Ga-Zn-O in the amorphous phase (Ga:Zn at. ratio 5:1), Ga atom (bonded to 4 O; 3.78 Å from the defect) at an O vacancy holding one H (charge +1; as H on metal; the missing O was bonded to 3 Ga; nearest metals Ga at 1.7 Å, Ga at 1.8 Å, Ga at 2.6 Å, Ga at 3.3 Å and Ga at 3.4 Å)
functional: DFT-r2SCAN
remark: not checked against measurements; a learned potential made the glass; includes a lasting rearrangement of the glass; without the cell's charged background, about 0.2 eV higher per unit of positive charge; with the core hole its sign may differ
initial-state Ga 1s binding energy relative to the average for gallium in the defect-free film: 0.58 eV
initial-state contribution to the Ga 1s binding energy shift, referenced to the same atom with no defect present: 0.18 eV

Ga-Zn-O in the amorphous phase (Ga:Zn at. ratio 2:1), Ga atom (bonded to 4 O; 2.49 Å from the defect) at interstitial H (charge +1; as a hydroxyl; nearest metals Ga at 2.3 Å, Ga at 2.5 Å, Ga at 2.5 Å, Ga at 2.7 Å and Zn at 2.8 Å)
functional: DFT-r2SCAN
remark: not checked against measurements; a learned potential made the glass; includes a lasting rearrangement of the glass; without the cell's charged background, about 0.2 eV higher per unit of positive charge; with the core hole its sign may differ
initial-state Ga 1s binding energy relative to the average for gallium in the defect-free film: 0.03 eV
initial-state contribution to the Ga 1s binding energy shift, referenced to the same atom with no defect present: 0.24 eV

Ga-Zn-O in the amorphous phase (Ga:Zn at. ratio 1:1), Ga atom (bonded to 4 O; 3.11 Å from the defect) at an O vacancy (charge +2; the missing O was bonded to 2 Ga and 1 Zn; nearest metals Zn at 2.5 Å, Ga at 2.9 Å, Ga at 2.9 Å, Zn at 2.9 Å and Ga at 3.1 Å)
functional: DFT-r2SCAN
remark: not checked against measurements; a learned potential made the glass; includes a lasting rearrangement of the glass; without the cell's charged background, about 0.2 eV higher per unit of positive charge; with the core hole its sign may differ
initial-state Ga 1s binding energy relative to the average for gallium in the defect-free film: 0.01 eV
initial-state contribution to the Ga 1s binding energy shift, referenced to the same atom with no defect present: 0.02 eV

amorphous In-Ga oxide (In:Ga = 1:5), Ga atom (neighbours O at 1.87, 1.93, 1.97 and 2.02 Å; H at 1.67 Å; nearest metal Ga at 2.82 Å; 1.67 Å from the defect) at an O vacancy with two H 3.9 and 4.1 Å away (charge 0; as two H on metals; the missing O was bonded to 3 Ga; the metals nearest to the vacant site are Ga at 2.1 Å, Ga at 2.1 Å, Ga at 2.8 Å, Ga at 2.9 Å and Ga at 2.9 Å)
functional: DFT-r2SCAN
remark: not checked against measurements; a learned potential made the glass; includes a lasting rearrangement of the glass; with the core hole its sign may differ
initial-state Ga 1s binding energy relative to the average for gallium in the defect-free film: -0.15 eV
initial-state contribution to the Ga 1s binding energy shift, referenced to the same atom with no defect present: -0.63 eV

amorphous In-Ga-Zn oxide (In:Ga:Zn = 2:3:1), Ga atom (bonded to 4 O; 3.07 Å from the defect) at an O vacancy with one H 2.0 Å away (charge -1; as H on metal; the missing O was bonded to 1 In and 2 Ga; the metals nearest to the vacant site are In at 1.5 Å, Ga at 2.0 Å, Ga at 2.6 Å, Zn at 3.3 Å and Ga at 3.4 Å)
functional: DFT-r2SCAN
remark: not checked against measurements; a learned potential made the glass; it may ionize in a larger cell; metals trap two of the electrons, and in HSE06 such forms are almost never as stable as charge +1; without the cell's charged background, about 0.2 eV higher per unit of positive charge; with the core hole its sign may differ
initial-state Ga 1s binding energy relative to the average for gallium in the defect-free film: -0.03 eV
initial-state contribution to the Ga 1s binding energy shift, referenced to the same atom with no defect present: 0.06 eV

In-Ga-O in the amorphous phase (In:Ga at. ratio 1:1), Ga atom (with a share of the trapped electrons; neighbours O at 1.89, 1.91, 2.06 and 2.08 Å; nearest metal In at 2.75 Å; 1.75 Å from the defect) at an O vacancy (charge 0; the missing O was bonded to 1 In and 2 Ga; nearest metals In at 1.5 Å, Ga at 1.8 Å, Ga at 2.5 Å, Ga at 3.0 Å and Ga at 3.6 Å)
functional: DFT-r2SCAN
remark: not checked against measurements; a learned potential made the glass; with the core hole its sign may differ
initial-state Ga 1s binding energy relative to the average for gallium in the defect-free film: 0.27 eV
initial-state contribution to the Ga 1s binding energy shift, referenced to the same atom with no defect present: 0.34 eV

amorphous Ga$_2$O$_3$ (a-Ga$_2$O$_3$), Ga atom (bonded to 4 O; to 5 O without the defect; 3.84 Å from the defect) at an O vacancy (charge 0; the missing O was bonded to 4 Ga; nearest metals Ga at 1.2 Å, Ga at 1.7 Å, Ga at 2.2 Å, Ga at 2.5 Å and Ga at 3.5 Å)
functional: DFT-r2SCAN
remark: not checked against measurements; a learned potential made the glass; with the core hole its sign may differ
initial-state Ga 1s binding energy relative to the average for gallium in the defect-free film: 0.10 eV
initial-state contribution to the Ga 1s binding energy shift, referenced to the same atom with no defect present: 0.11 eV

In-Ga-O in the amorphous phase (In:Ga at. ratio 1:2), Ga atom (bonded to 4 O; to 5 O without the defect; 2.32 Å from the defect) at an O vacancy (charge 0; the missing O was bonded to 3 Ga; nearest metals Ga at 1.4 Å, Ga at 1.6 Å, Ga at 2.3 Å, In at 3.2 Å and In at 3.7 Å)
functional: DFT-r2SCAN
remark: not checked against measurements; a learned potential made the glass; includes a lasting rearrangement of the glass; with the core hole its sign may differ
initial-state Ga 1s binding energy relative to the average for gallium in the defect-free film: 0.20 eV
initial-state contribution to the Ga 1s binding energy shift, referenced to the same atom with no defect present: 0.33 eV

amorphous Ga-Zn oxide (Ga:Zn = 1:2), Ga atom (bonded to 4 O; 2.92 Å from the defect) at interstitial H (charge +1; as a hydroxyl; nearest metals Zn at 2.4 Å, Ga at 2.4 Å, Zn at 2.5 Å, Zn at 2.7 Å and Ga at 2.9 Å)
functional: DFT-r2SCAN
remark: not checked against measurements; a learned potential made the glass; without the cell's charged background, about 0.2 eV higher per unit of positive charge; with the core hole its sign may differ
initial-state Ga 1s binding energy relative to the average for gallium in the defect-free film: -0.37 eV
initial-state contribution to the Ga 1s binding energy shift, referenced to the same atom with no defect present: 0.18 eV